DFT results

Compound	Space group	System	Method	Remark	Result
4H-CSi	P63mc	complex formed by a beryllium dopant on a silicon site and a vanadium dopant on a silicon site, 4H polytype, charge -2, spin 1/2, on the hexagonal site of Si and the quasi-cubic site of Si, about Cs symmetry, nucleus: C with 3 Si at 1.85 to 1.88 Å and 1 V at 1.98 Å, 1.98 Å from the atom with the most spin, mean of 2 alike	r²SCAN on HSE06 geometries	in a test radical the isotropic part was over 25% off the all-electron value	isotropic ¹³C hyperfine coupling a -12.8 MHz; axial ¹³C hyperfine coupling b (A∥ = a + 2b) 1.05 MHz
C	Fd-3m	Mg on C's site next to Sn on C's site, charge +2, spin 1, about C3v symmetry, nucleus: C with 3 C at 1.49 to 1.62 Å, 1 Mg at 1.87 Å and 1 Sn at 2.29 Å, 3.1 Å from the atom with the most spin, mean of 3 alike	DD-PBE0 on HSE06 geometries	probably depends on the cell's size	isotropic ¹³C hyperfine coupling a 19.1 MHz; axial ¹³C hyperfine coupling b (A∥ = a + 2b) 9.78 MHz; net spin on the atom (in its Voronoi cell) 0.158 electrons